PBEsol predicts that a (110)-oriented tetragonal Sc₃Pd₂ surface [P4/mmm, #123] (4.6 Å thick layer) has a density of electronic states g(E) within roughly 0.2 eV on either side of the Fermi level of 1.156 states/eV per atom.
r²SCAN predicts that a (100)-oriented monoclinic La₃InSn₃ surface [C2/m, #12] (11.4 Å thick layer) has a density of electronic states g(E) within roughly 0.2 eV on either side of the Fermi level of 0.748 states/eV per atom.